DFT results

| compound | system | method | result |
|---|---|---|---|
| 3-atom Zn cluster on single-layer hexagonal BN | lowest flat-lying form | r2SCAN+rVV10 | shortest Zn-Zn internuclear distance in the cluster 2.70 Å; shortest bond length to surface B 3.48 Å; total Bader charge of the cluster 0.05 e; net Hirshfeld spin moment of the cluster 0.0 μB; adhesion energy of the cluster to the support, without cluster relaxation energy (positive = attractive) 0.47 eV |
| Zn_n cluster (n = 6) on a 4H-SiC(0001) slab with all top Si atoms singly H-terminated | lowest heaped or upright form | r2SCAN+rVV10 | shortest Zn-Zn internuclear distance in the cluster 2.55 Å; shortest bond length to surface H 2.66 Å; total Bader charge of the cluster 0.09 e; net Hirshfeld spin moment of the cluster 0.0 μB; adhesion energy of the cluster to the support, without cluster relaxation energy (positive = attractive) 0.64 eV |
| a 4-atom Zn cluster on bare TiC(100) | lowest heaped or upright form | r2SCAN+rVV10 | shortest Zn-Zn internuclear distance in the cluster 2.36 Å; shortest bond length to surface C 1.99 Å; total Bader charge of the cluster 0.63 e; net Hirshfeld spin moment of the cluster 0.0 μB; adhesion energy of the cluster to the support, without cluster relaxation energy (positive = attractive) 3.89 eV |
| adsorbed zinc cluster of 2 atoms on clean TaC(100) | lowest flat-lying form | r2SCAN+rVV10 | shortest Zn-Zn internuclear distance in the cluster 2.46 Å; shortest bond length to surface C 2.08 Å; total Bader charge of the cluster 0.06 e; net Hirshfeld spin moment of the cluster 0.0 μB; adhesion energy of the cluster to the support, without cluster relaxation energy (positive = attractive) 2.13 eV |
| cluster of 5 Zn atoms on Mo(110) | lowest flat-lying form | r2SCAN+rVV10 | shortest Zn-Zn internuclear distance in the cluster 2.62 Å; shortest bond length to surface Mo 2.56 Å; total Bader charge of the cluster -0.61 e; net Hirshfeld spin moment of the cluster 0.0 μB; adhesion energy of the cluster to the support, without cluster relaxation energy (positive = attractive) 9.88 eV |